ωB97X-D3(BJ) gives gaseous Fe(CO)4(NMe3) (name: tetracarbonyl(trimethylamine)iron) a shortest center-to-ligand Fe-C distance of 1.783 angstrom, a longest Fe(center)–C(ligand) distance of 1.803 angstrom, a Fe–N separation of 2.133 angstrom, a C-Fe-C bond angle (min.) of 90 °, a ∠(C–Fe–C)_max of 120 ° and a smallest angle between Fe–C and Fe–N bonds at the same Fe atom of 90 °.